Task: estimate the rev-vdW-DF2 result for HCl_ads + O_ads -> OH_ads + Cl_ads on Ti5Si3(0001) (mixed Si/Ti-terminated) (remark: the program warned about an electronic state).
Answer: stretched Cl-H bond length in the TS geometry (bond breaking) 1.32 Å, TS H···O distance (bond formation) 1.89 Å, absolute value of the transition-state imaginary frequency, frozen slab 60 cm^-1 and ZPE correction to the forward barrier -0.01 eV

Task: estimate the rev-vdW-DF2 result for the surface step HCl_ads → Cl_ads + H_ads on Mo3Si(110) (Si-terminated) with 11.8 O per nm² preadsorbed (simulation cell of 1.35 nm² in the surface plane) (remark: the layer has a lower arrangement that the search missed; the surface itself rearranges).
Answer: stretched Cl-H bond length in the TS geometry (bond breaking) 1.56 Å, absolute value of the transition-state imaginary frequency, frozen slab 950 cm^-1, Bader charge on the adsorbate in the transition state (net) -0.29 e and ZPE correction to the forward barrier -0.10 eV

Task: estimate the rev-vdW-DF2 result for the reaction HCl* → Cl* + H* on Ni-terminated δ-Ni2Si(100) (axes b < a < c) precovered with 3.8 SiCl per nm² (1.05 nm² cell).
Answer: stretched Cl-H bond length in the TS geometry (bond breaking) 1.47 Å, absolute value of the transition-state imaginary frequency, frozen slab 72 cm^-1, Bader charge on the adsorbate in the transition state (net) -0.13 e and ZPE correction to the forward barrier -0.09 eV